First-principles data

According to rev-vdW-DF2//r2SCAN+rVV10, a neutral S atom on Si's site in clean Si(001)-2×1, with its top layer of Sb (2.36 nm² cell) (remark: r2SCAN+rVV10 missed its lab check; may include the trapping of the dopant's carrier; the dopant has lost some of that site's bonds) has a ΔE_seg (L9 → L4, trough site between dimer rows), <0 favourable of 0.06 eV.